Calculated properties

- Al3Sc in Pm-3m, free-standing (111) slab, 0.71 nm thick,, slab of 3 atomic layers, ordered N adlayer (3.5 atoms/nm²) on the top surface, 300 K, transport along [1-21]: RPBE on rescaled r2SCAN geometries (remark: not checked against measurements) ballistic conductance per width 4.28 G₀/nm, ballistic conductance per cross-sectional area 0.463 ×10¹⁵ S/m², ratio to the bulk's ballistic conductance per area 0.833, ratio to the bulk's conductivity (at the same constant relaxation time) 0.348, ratio to the clean film's ballistic conductance (along the same crystal direction) 1.32
- PtAl in P213, free-standing 1.71 nm thick (100) film, 14 atomic layers, both faces Al/Pt-terminated and cut 0.92 Å above the next Al/Pt layer, 300 K, current along the less conductive in-plane <100> axis: RPBE on rescaled r2SCAN geometries (remark: not checked against measurements) ballistic conductance per width (Fermi level shifted by -0.2 eV) 5.56 G₀/nm, ballistic conductance per width (Fermi level shifted by -0.1 eV) 4.40 G₀/nm, ballistic conductance per width (Fermi level shifted by +0.1 eV) 5.87 G₀/nm, ballistic conductance per width (Fermi level shifted by +0.2 eV) 6.84 G₀/nm
- Ir in Fm-3m, free-standing (111) slab, 0.67 nm thick,, slab of 3 atomic layers, ordered N adlayer (7.8 atoms/nm²) on the top surface, 300 K, transport along [10-1]: r2SCAN meta-GGA (remark: not checked against measurements; the adsorbed layer is unstable against desorbing as molecules) ballistic conductance per width (Fermi level shifted by -0.2 eV) 12.2 G₀/nm, ballistic conductance per width (Fermi level shifted by -0.1 eV) 11.9 G₀/nm, ballistic conductance per width (Fermi level shifted by +0.1 eV) 11.1 G₀/nm, ballistic conductance per width (Fermi level shifted by +0.2 eV) 10.7 G₀/nm
- NiSi2 in Fm-3m, free-standing 0.31 nm thick (111) film, 3 atomic layers, both faces Si-terminated and cut 0.78 Å above the next Ni layer, 300 K, current along [1-21]: PBEsol on rescaled r2SCAN geometries (remark: not checked against measurements) ballistic conductance per width 4.18 G₀/nm, ballistic conductance per cross-sectional area 1.04 ×10¹⁵ S/m², ratio to the bulk's ballistic conductance per area 1.71, ratio to the bulk's conductivity (at the same constant relaxation time) 1.72
- Nb in Im-3m, free-standing (110) slab, 0.7 nm thick,, 3-monolayer film, J ∥ [001], 300 K: RPBE on rescaled r2SCAN geometries (remark: not checked against measurements) ballistic conductance per width (Fermi level shifted by -0.2 eV) 16.8 G₀/nm, ballistic conductance per width (Fermi level shifted by -0.1 eV) 16.2 G₀/nm, ballistic conductance per width (Fermi level shifted by +0.1 eV) 15.3 G₀/nm, ballistic conductance per width (Fermi level shifted by +0.2 eV) 14.8 G₀/nm
- TiSi2 in Fddd, free-standing (010) slab, 1.85 nm thick,, a < b < c setting, 27 atomic planes, Si-terminated top and bottom, as-cut spacing of 0.72 Å to the next Ti plane, 300 K, I ∥ [100]: RPBE on rescaled r2SCAN geometries (remark: not checked against measurements) ballistic conductance per width (Fermi level shifted by -0.2 eV) 14.9 G₀/nm, ballistic conductance per width (Fermi level shifted by -0.1 eV) 14.1 G₀/nm, ballistic conductance per width (Fermi level shifted by +0.1 eV) 11.6 G₀/nm, ballistic conductance per width (Fermi level shifted by +0.2 eV) 10.7 G₀/nm
- ZrN in Fm-3m, free-standing (100) slab, 0.92 nm thick,, 4-monolayer film, J ∥ [011], 300 K: r2SCAN meta-GGA (remark: not checked against measurements) ballistic conductance per width 12.5 G₀/nm, ballistic conductance per cross-sectional area 1.06 ×10¹⁵ S/m², ratio to the bulk's ballistic conductance per area 0.936, ratio to the bulk's conductivity (at the same constant relaxation time) 0.767
- RhAl in Pm-3m, free-standing (110) slab, 0.63 nm thick,, 3-monolayer film, J ∥ [001], 300 K: PBEsol on rescaled r2SCAN geometries (remark: not checked against measurements) ballistic conductance per width 6.87 G₀/nm, ballistic conductance per cross-sectional area 0.844 ×10¹⁵ S/m², ratio to the bulk's ballistic conductance per area 1.75, ratio to the bulk's conductivity (at the same constant relaxation time) 1.34
- TiN in Fm-3m, free-standing (111) slab, 3.06 nm thick,, 25 atomic layers thick, Ti-terminated top and bottom, current in the [10-1] direction at 300 K: RPBE on rescaled r2SCAN geometries (remark: not checked against measurements) ballistic conductance per width 27.6 G₀/nm, ballistic conductance per cross-sectional area 0.694 ×10¹⁵ S/m², ratio to the bulk's ballistic conductance per area 0.564, ratio to the bulk's conductivity (at the same constant relaxation time) 0.354, share of the ballistic conductance in the majority spin channel 49 %
- Ru in P63/mmc, free-standing (0001) slab, 1.07 nm thick,, 5-monolayer film, J ∥ [1-100], 300 K: PBEsol on rescaled r2SCAN geometries (remark: not checked against measurements) ballistic conductance per width (Fermi level shifted by -0.2 eV) 22.0 G₀/nm, ballistic conductance per width (Fermi level shifted by -0.1 eV) 23.4 G₀/nm, ballistic conductance per width (Fermi level shifted by +0.1 eV) 25.2 G₀/nm, ballistic conductance per width (Fermi level shifted by +0.2 eV) 25.0 G₀/nm
- Os in P63/mmc, free-standing 0.41 nm thick (11-20) film, 3 atomic layers, 300 K, current along [1-100]: r2SCAN meta-GGA (remark: not checked against measurements; magnetic here, unlike the bulk, perhaps spuriously; functionals differ widely on its moments; another spin state competes) ballistic conductance per width 3.33 G₀/nm, ballistic conductance per cross-sectional area 0.628 ×10¹⁵ S/m², ratio to the bulk's ballistic conductance per area 0.559, ratio to the bulk's conductivity (at the same constant relaxation time) 0.299, share of the ballistic conductance in the better-conducting spin channel 50 %
- CoSi in P213, free-standing (111) slab, 0.51 nm thick,, [10-1] transport at 300 K, 8 atomic planes, top and bottom surfaces differ, upper one terminated by Co and cut 0.71 Å above the nearest underlying Si plane: PBEsol on rescaled r2SCAN geometries (remark: not checked against measurements; a lower magnetic state may have been missed; functionals differ widely on its moments) ballistic conductance per width (Fermi level shifted by -0.2 eV) 1.80 G₀/nm, ballistic conductance per width (Fermi level shifted by -0.1 eV) 2.23 G₀/nm, ballistic conductance per width (Fermi level shifted by +0.1 eV) 2.40 G₀/nm, ballistic conductance per width (Fermi level shifted by +0.2 eV) 2.17 G₀/nm
- Rh in Fm-3m, free-standing (110) slab, 0.67 nm thick,, slab of 5 atomic layers, ordered N adlayer (9.8 atoms/nm²) on the top surface, 300 K, transport along [001]: r2SCAN meta-GGA (remark: not checked against measurements; magnetic here, unlike the bulk, perhaps spuriously; functionals differ widely on its moments) ballistic conductance per width (Fermi level shifted by -0.2 eV) 9.38 G₀/nm, ballistic conductance per width (Fermi level shifted by -0.1 eV) 9.47 G₀/nm, ballistic conductance per width (Fermi level shifted by +0.1 eV) 10.0 G₀/nm, ballistic conductance per width (Fermi level shifted by +0.2 eV) 8.44 G₀/nm
- MoP in P-6m2, free-standing (0001) slab, 1.75 nm thick,, 11 atomic layers thick, P-terminated top and bottom, current in the [11-20] direction at 300 K: PBEsol + non-self-consistent spin-orbit coupling on rescaled r2SCAN geometries (remark: not checked against measurements) ballistic conductance per width 11.6 G₀/nm, ballistic conductance per cross-sectional area 0.517 ×10¹⁵ S/m², ratio to the bulk's ballistic conductance per area 0.825, ratio to the bulk's conductivity (at the same constant relaxation time) 0.513
- Pt in Fm-3m, free-standing (111) slab, 1.36 nm thick,, 6-monolayer film, J ∥ [1-21], 300 K: PBEsol + non-self-consistent spin-orbit coupling (remark: not checked against measurements) ballistic conductance per width (Fermi level shifted by -0.2 eV) 29.5 G₀/nm, ballistic conductance per width (Fermi level shifted by -0.1 eV) 28.5 G₀/nm, ballistic conductance per width (Fermi level shifted by +0.1 eV) 23.7 G₀/nm, ballistic conductance per width (Fermi level shifted by +0.2 eV) 21.7 G₀/nm
- CuAl2 in I4/mcm, free-standing (110) slab, 0.57 nm thick,, [1-1-1] transport at 300 K, 5-atomic-layer slab with two Al-terminated surfaces, each cleaved 1.35 Å above the underlying Al layer, top side carrying an ordered Cl adlayer of 4.9 × 10¹⁴ atoms/cm²: PBEsol on rescaled r2SCAN geometries (remark: not checked against measurements) ballistic conductance per width 5.84 G₀/nm, ballistic conductance per cross-sectional area 0.799 ×10¹⁵ S/m², ratio to the bulk's ballistic conductance per area 0.813, ratio to the bulk's conductivity (at the same constant relaxation time) 0.577, ratio to the clean film's ballistic conductance (along the same crystal direction) 0.715
- Al3Ti in I4/mmm, free-standing (001) slab, 1.93 nm thick,, D022 structure, 9 atomic layers, both faces Al-terminated, 300 K, current along [110]: PBEsol on rescaled r2SCAN geometries (remark: not checked against measurements) ballistic conductance per width 7.88 G₀/nm, ballistic conductance per cross-sectional area 0.318 ×10¹⁵ S/m², ratio to the bulk's ballistic conductance per area 0.648, ratio to the bulk's conductivity (at the same constant relaxation time) 0.491
- Mo3Al in Pm-3n, free-standing 0.68 nm thick (100) film, 5 atomic layers, both faces Al/Mo-terminated, 300 K, current along the more conductive in-plane <100> axis: PBEsol on rescaled r2SCAN geometries (remark: not checked against measurements; functionals differ widely on its moments) ballistic conductance per width (Fermi level shifted by -0.2 eV) 8.77 G₀/nm, ballistic conductance per width (Fermi level shifted by -0.1 eV) 7.64 G₀/nm, ballistic conductance per width (Fermi level shifted by +0.1 eV) 7.86 G₀/nm, ballistic conductance per width (Fermi level shifted by +0.2 eV) 8.03 G₀/nm
- Ag in Fm-3m, free-standing (100) slab, 0.62 nm thick,, 3-monolayer film, J ∥ [001], 300 K: PBEsol + non-self-consistent spin-orbit coupling on rescaled r2SCAN geometries (remark: not checked against measurements) ballistic conductance per width 7.31 G₀/nm, ballistic conductance per cross-sectional area 0.932 ×10¹⁵ S/m², ratio to the bulk's ballistic conductance per area 1.07, ratio to the bulk's conductivity (at the same constant relaxation time) 0.950
- TaN in P-6m2, free-standing (0001) slab, 0.72 nm thick,, 5 atomic layers thick, Ta-terminated top and bottom, top side covered with 6.7 ordered Cl adatoms per nm², current in the [1-100] direction at 300 K: PBEsol on rescaled r2SCAN geometries (remark: not checked against measurements; a slightly lower magnetic state may exist; the adsorbed atoms are so close that they probably repel and overlap) ballistic conductance per width 4.56 G₀/nm, ballistic conductance per cross-sectional area 0.492 ×10¹⁵ S/m², ratio to the bulk's ballistic conductance per area 10.6, ratio to the bulk's conductivity (at the same constant relaxation time) 9.03
- Mo2N in I41/amd, free-standing 0.43 nm thick (100) film, 2 atomic layers, 300 K, current along [001]: r2SCAN meta-GGA (remark: not checked against measurements) ballistic conductance per width 5.36 G₀/nm, ballistic conductance per cross-sectional area 0.977 ×10¹⁵ S/m², ratio to the bulk's ballistic conductance per area 1.14, ratio to the bulk's conductivity (at the same constant relaxation time) 0.831
- MoSi2 in I4/mmm, free-standing 0.68 nm thick (110) film, 3 atomic layers, with 5.6 Cl atoms/nm² adsorbed in an ordered layer on the top face, 300 K, current along [1-1-1]: r2SCAN meta-GGA (remark: not checked against measurements) ballistic conductance per width (Fermi level shifted by -0.2 eV) 3.66 G₀/nm, ballistic conductance per width (Fermi level shifted by -0.1 eV) 4.90 G₀/nm, ballistic conductance per width (Fermi level shifted by +0.1 eV) 4.46 G₀/nm, ballistic conductance per width (Fermi level shifted by +0.2 eV) 3.89 G₀/nm
- WSi2 in I4/mmm, free-standing 2.27 nm thick (110) film, 10 atomic layers, 300 K, current along [1-10]: RPBE on rescaled r2SCAN geometries (remark: not checked against measurements) ballistic conductance per width 9.30 G₀/nm, ballistic conductance per cross-sectional area 0.314 ×10¹⁵ S/m², ratio to the bulk's ballistic conductance per area 2.36, ratio to the bulk's conductivity (at the same constant relaxation time) 1.20
- CoAl in Pm-3m, free-standing 0.4 nm thick (110) film, 2 atomic layers, 300 K, current along [001]: GGA-PBEsol (remark: not checked against measurements; functionals differ widely on its moments) ballistic conductance per width 8.30 G₀/nm, ballistic conductance per cross-sectional area 1.61 ×10¹⁵ S/m², ratio to the bulk's ballistic conductance per area 3.31, ratio to the bulk's conductivity (at the same constant relaxation time) 2.79, share of the ballistic conductance in the majority spin channel 45 %
- TiAl in P4/mmm, free-standing (111) slab, 0.46 nm thick,, orientations relative to the four-atom cell axes, thickness of 2 atomic planes, conduction along [1-10] at 300 K: r2SCAN meta-GGA (remark: not checked against measurements; a lower magnetic state may have been missed; magnetic here, unlike the bulk, perhaps spuriously) ballistic conductance per width 4.63 G₀/nm, ballistic conductance per cross-sectional area 0.776 ×10¹⁵ S/m², ratio to the bulk's ballistic conductance per area 0.923, ratio to the bulk's conductivity (at the same constant relaxation time) 0.907, share of the ballistic conductance in the majority spin channel 43 %
- NiSi in Pnma, free-standing (001) slab, 3.06 nm thick,, 44-atomic-layer slab, both surfaces Si-terminated, unrelaxed spacing of 0.59 Å to the subsurface Ni layer, T = 300 K, transport along [100]: PBEsol on rescaled r2SCAN geometries (remark: not checked against measurements; a slightly lower magnetic state may exist) ballistic conductance per width 21.5 G₀/nm, ballistic conductance per cross-sectional area 0.546 ×10¹⁵ S/m², ratio to the bulk's ballistic conductance per area 0.835, ratio to the bulk's conductivity (at the same constant relaxation time) 0.697
- NbSi2 in P6222, free-standing (10-10) slab, 0.37 nm thick,, [1-210] transport at 300 K, 5-atomic-layer slab with two Si-terminated surfaces, each cleaved 0.66 Å above the underlying Si layer: PBEsol + non-self-consistent spin-orbit coupling on rescaled r2SCAN geometries (remark: not checked against measurements) ballistic conductance per width 3.19 G₀/nm, ballistic conductance per cross-sectional area 0.671 ×10¹⁵ S/m², ratio to the bulk's ballistic conductance per area 1.86, ratio to the bulk's conductivity (at the same constant relaxation time) 2.45
- WC in P-6m2, free-standing 1.85 nm thick (0001) film, 13 atomic layers, both faces W-terminated, 300 K, current along [1-100]: PBEsol + non-self-consistent spin-orbit coupling on rescaled r2SCAN geometries (remark: not checked against measurements) ballistic conductance per width 8.86 G₀/nm, ballistic conductance per cross-sectional area 0.374 ×10¹⁵ S/m², ratio to the bulk's ballistic conductance per area 1.26, ratio to the bulk's conductivity (at the same constant relaxation time) 1.25
- IrAl in Pm-3m, free-standing (100) slab, 0.45 nm thick,, 3 atomic layers thick, Al-terminated top and bottom, current in the [010] direction at 300 K: RPBE on rescaled r2SCAN geometries (remark: not checked against measurements) ballistic conductance per width (Fermi level shifted by -0.2 eV) 4.65 G₀/nm, ballistic conductance per width (Fermi level shifted by -0.1 eV) 5.21 G₀/nm, ballistic conductance per width (Fermi level shifted by +0.1 eV) 6.74 G₀/nm, ballistic conductance per width (Fermi level shifted by +0.2 eV) 7.00 G₀/nm
- Ta in Im-3m, free-standing (111) slab, 0.48 nm thick,, 5-monolayer film, J ∥ [10-1], 300 K: PBEsol + non-self-consistent spin-orbit coupling on rescaled r2SCAN geometries (remark: not checked against measurements; functionals differ widely on its moments) ballistic conductance per width 4.09 G₀/nm, ballistic conductance per cross-sectional area 0.668 ×10¹⁵ S/m², ratio to the bulk's ballistic conductance per area 0.370, ratio to the bulk's conductivity (at the same constant relaxation time) 0.210
- Ru2Si in Pnma, free-standing 0.4 nm thick (010) film, 2 atomic layers, 300 K, current along [100]: PBEsol on rescaled r2SCAN geometries (remark: not checked against measurements; very sensitive to the Fermi level) ballistic conductance per width (Fermi level shifted by -0.2 eV) 4.90 G₀/nm, ballistic conductance per width (Fermi level shifted by -0.1 eV) 3.67 G₀/nm, ballistic conductance per width (Fermi level shifted by +0.1 eV) 4.13 G₀/nm, ballistic conductance per width (Fermi level shifted by +0.2 eV) 5.47 G₀/nm
- Mo in Im-3m, free-standing (100) slab, 3 nm thick,, 19-monolayer film, J ∥ [011], 300 K: r2SCAN meta-GGA (remark: not checked against measurements) ballistic conductance per width (Fermi level shifted by -0.2 eV) 33.2 G₀/nm, ballistic conductance per width (Fermi level shifted by -0.1 eV) 29.5 G₀/nm, ballistic conductance per width (Fermi level shifted by +0.1 eV) 31.3 G₀/nm, ballistic conductance per width (Fermi level shifted by +0.2 eV) 34.8 G₀/nm